Simulation summary

Compound; Space group; Case; Theory; Remark; Result
monoclinic HfO2; -; C(i) center, charge +3, spin 1/2, about C1 symmetry, nucleus: O with 1 C at 1.35 Å and 3 Hf at 2.23 to 2.41 Å, 1.35 Å from the atom with the most spin; r2SCAN on HSE06 geometries; this charge is never the stable one; "oxygen-17 quadrupole coupling constant (QCC) -7.78 MHz; Voronoi spin population of the atom 0.087 electrons"
α-quartz SiO2; P3221; Re(Si) center, charge -1, spin 2, about C2 symmetry, nucleus: O with 1 Si at 1.58 Å and 1 Re at 1.97 Å, 1.97 Å from the atom with the most spin, mean of 2 alike; r2SCAN on HSE06 geometries; the ground state is unsure; "oxygen-17 quadrupole coupling constant (QCC) -3.62 MHz; Voronoi spin population of the atom 0.187 electrons"
InGaZnO4; P2/m; V(Zn)–Hf(In), Ga and Zn ordered in rows, charge 0, spin 1/2, on the In site with 6 O at a mean 2.19 Å, about C1 symmetry, nucleus: O with 1 Hf at 2.00 Å and 2 In at 2.11 Å, 3.06 Å from the atom with the most spin; DD-PBE0 on HSE06 geometries; "this charge is never the stable one; the sign means little, as η is near 1"; oxygen-17 quadrupole coupling constant (QCC) 3.28 MHz
α-Al2O3; R-3c; N on O's site next to N on O's site, charge -1, spin 1/2, about C1 symmetry, nucleus: O with 4 Al at 1.86 to 1.99 Å, 2.74 Å from the atom with the most spin; r2SCAN on HSE06 geometries; -; "oxygen-17 quadrupole coupling constant (QCC) 2.28 MHz; Voronoi spin population of the atom 0.025 electrons"
ZnO; -; Au(Zn) center, charge +2, spin 1/2, about Cs symmetry, nucleus: O with 3 Zn at 1.95 to 2.06 Å and 1 Au at 2.01 Å, 3.48 Å from the atom with the most spin, mean of 2 alike; r2SCAN on HSE06 geometries; -; "oxygen-17 quadrupole coupling constant (QCC) -5.85 MHz; Voronoi spin population of the atom 0.045 electrons"